{"formula": "SrCuAu4In2", "sg": "R-3m", "xc": "r2SCAN", "magnitude of C_Q(Cu) [MHz]": 6.47, "highest zero-field quadrupole resonance frequency of the Cu nuclei [MHz]": 3.23, "electric field gradient (EFG) V_zz at indium nuclei [×10²¹ V/m²]": 4.71, "asymmetry parameter of the electric field gradient at In": 0.00, "magnitude of C_Q(In) [MHz]": 88.0, "highest zero-field quadrupole resonance frequency of the In nuclei [MHz]": 14.7}